Q: What does LAK on r²SCAN geometries give for a Ga atom (with a share of the trapped electrons; neighbours O at 1.88, 1.88 and 1.97 Å; nearest metal Zn at 2.51 Å; 1.41 Å from the defect) at an O vacancy (charge 0; the missing O was bonded to 2 Ga and 1 Zn; nearest metals Ga at 1.4 Å, Zn at 1.4 Å, Ga at 2.1 Å, Zn at 3.5 Å and Zn at 3.6 Å) in InGaZnO$_{4}$ (amorphous, quench rate = 3 K/ps) (remark: such values missed their lab check; a learned potential made the glass)?
A: The ⁷¹Ga quadrupole coupling C_Q (eQV_zz/h) is -24.1 MHz and the quadrupolar asymmetry is 0.80.